Within an independent-particle absorption spectrum (r2SCAN, shifted to HSE06's gap), BaNb2O4 [Pbcm] (gap: HSE06, wavelength: 589, thickness: 500) is found to have a theoretical offset of the absorption edge above E_g of 0.13 eV, an index of refraction at 589 nm of 2.97 and a birefringence at a wavelength of 589 nm of 1.101.
Gd8Si4O19 [P1] (gap: HSE06, wavelength: 589, thickness: 500) was studied in an independent-particle absorption spectrum (r2SCAN, shifted to HSE06's gap), where its theoretical offset of the absorption edge above E_g equals 0.01 eV, its index of refraction at 589 nm equals 1.93 and its birefringence at a wavelength of 589 nm equals 0.040.